{"compound": "amorphous InGaZnO4 of low density (5.24 g/cm³)", "system": "Ga atom (bonded to 4 O; 2.96 Å from the defect) at an O vacancy holding two H (charge 0; as two H on metals; the missing O was bonded to 2 Ga and 1 Zn; nearest metals Ga at 1.9 Å, Zn at 2.1 Å, Ga at 2.2 Å, In at 3.4 Å and Ga at 3.7 Å)", "method": "HSE06 on r²SCAN geometries", "remark": "such values missed their lab check; a learned potential made the glass", "⁷¹Ga quadrupole coupling constant (C_Q) [MHz]": -18.6}